Simulation summary

1. pyrochlore Lu2Zr2O7 (Fd-3m): DFT-HSE06 V/N 12.8 Å³/atom
2. SnSTe (I212121, #24): SG4 V/N 32.6 Å³/atom